Calculated properties

* Co3Ga2 (P4/mmm): DFT (r2SCAN) (remark: doubtful) lowest q = 0 optical phonon frequency ν_opt (minus sign if imaginary) 82.03 1/cm
* Ag5Cu3 (Cm), neutral Cu vacancy (next to 8 Ag and 4 Cu), 32-atom simulation cell: TM DOS near EF (about ±0.4 eV) 0.293 states/eV per atom
* BaPtZn (P63/mmc), Cd substitutional on Zn, site fraction 1/12: optB88-vdW DOS near EF (about ±0.4 eV) 0.437 states/eV per atom
* AgAs2 (P21/c), (001) slab, t_film = 11.6 Å: r2SCAN+D3(BJ) surface formation energy 1.01 J/m²